First-principles data

Crystal  Space group  Case  Method  Remark  Result
FePtNi₆  Fm-3m  -  AM05  -  density of electronic states g(E) within roughly 0.4 eV on either side of the Fermi level 1.179 states/eV per atom; spin polarisation of the electronic states near the Fermi level -56.49 %; largest atomic spin magnetic moment 2.964 μ_B
δ-WN  P-6m2  (11-20) surface, 8.6 Å film  PBEsol  -  density of electronic states g(E) within roughly 0.2 eV on either side of the Fermi level 0.512 states/eV per atom
Th₂Al  -  (101) film, thickness ~9 Å, Ga replacing the outermost Al atoms  PBEsol  -  electron work function 3.29 eV
hcp Ru  P63/mmc  neutral Ru vacancy, 36-atom cell, from the pure elements  AM05  doubtful: it includes the strain energy of another functional's geometry  formation energy E_f 3.26 eV
AlBN₂  P3m1  neutral Vac_N (next to 1 Al and 3 B), biaxially strained by -1% in the (0001) plane, cell of 36 atoms  PBE  doubtful  total spin magnetic moment of the cell 1 μ_B
Ni₃Cd₂Sn₂  C2/m  (001) slab, 4.9 Å thick  PBE  -  E_surf 0.78 J m-2
TaNbS₂F₄  P4/mmm  neutral Nb_Ta, 32-atom host supercell  PBEsol  -  average nearest-neighbor outward relaxation at the defect site 0.025 Å; greatest distance moved by any host atom 0.030 Å
In3PAsSb  Cm  -  PBEsol  -  formation energy from the elements -0.14 eV/atom